[rev-vdW-DF2] Ti3Nb13 (Amm2), Ta substituting for Nb (site 3 of 7), 1 in 26: density of states within about 0.4 eV of the Fermi level = 1.509 states/eV per atom
[DFT (LDA)] Rb4OBr2 (I4/mmm), (100) surface, 8.1 Å film: electron affinity = 1.55 eV
[DFT (r2SCAN)] Nb₄NiInC₂ (#187), Fe at the Ni position, site fraction 1/4: substitution energy = 0.64 eV
[hybrid DFT (HSE06)] SnSiO₄ (#65), Br at the O position (3-fold site), site fraction 1/16: substitution energy = 6.44 eV
[HSE12s] La₂Sc₄Ge₃O₂(101) slab (#139), 8.4 Å slab (remark: doubtful: it includes the strain energy of another functional's geometry): surface energy = 1.22 J/m²
[DFT (r2SCAN)] AgS₂ (#13), neutral S vacancy defect (site 2 of 2), 24-atom supercell, S-rich conditions: formation energy = 1.24 eV
[rev-vdW-DF2] Ca₂Pt₃InGa₄ (#115), neutral Pt vacancy defect (8-fold site), 30-atom simulation cell: density of states within about 0.4 eV of the Fermi level = 0.462 states/eV per atom
[r2SCAN+D3(BJ)-ATM] CuSn₂GaO₄(100) slab (#12), 5.6 Å slab: electron affinity = 2.51 eV